DFT results

crystal & system & theory & remark & result \\
\hline
pentakis(dimethylamino)tantalum(V) adsorbed on clean titanium(0001) & coverage 0.84 per nm², reacted: split into TaC8H25N4 (on Ti), C2H4N (on Ti) and H (on Ti), 1 Ta-N and 2 C-H bonds opened and 1 Ta-H bond formed & rev-vdW-DF2 & the same calculation in r2SCAN+rVV10 missed its lab check; the program warned about an electronic state; other products may be lower & reaction energy for chemisorption from the gas, with reaction at the surface (negative = exothermic) -6.06 eV \\
sinoite (N2OSi2) & Ni(Si), total magnetization (μB): 3 for q = -1, 2 for q = -2 & r2SCAN & - & ΔQ (-1/-2) 1.74 amu^½ Å; maximum displacement of any atom between the q = -1 and q = -2 geometries 0.26 Å \\
BSG oxide with a 4:15 B-to-Si atomic ratio (simulation cell Si30B8O72) & one CO2 molecule, at one cell's bottleneck, in a ring of 9 Si, 1 B and 10 O atoms, centred 1.81 Å from the nearest atom of the undisturbed glass, closest contact C to O 2.49 Å & r2SCAN+rVV10 & the glass is a bond-switching model & jump length across the barrier 4.8 Å; net displacement of the most displaced host atom in the barrier-crossing event 0.6 Å; E_TS − E(shallower site) for that single hop at coarser settings 0.25 eV; migration energy E_m for that individual jump from its deeper side, computed with coarser settings 1.09 eV \\
HfO2/SiO2 on s-Si0.75Ge0.25(001) (pseudomorphic to Si) & O atom (bonded to 1 H at 0.98 Å, 1 Si at 1.70 Å and 1 Hf at 2.19 Å; bonded to the added H; 2.3 Å into the amorphous SiO2 from the SiO2/HfO2 interface nearest the channel's lower face) at interstitial H (charge +1; 2.8 Å into the amorphous SiO2 from the SiO2/HfO2 interface nearest the channel's lower face) in a stack & HSE06 & one small model of the interface; the alloy is an ordered stand-in & ground-state IAO charge of O -0.79 e \\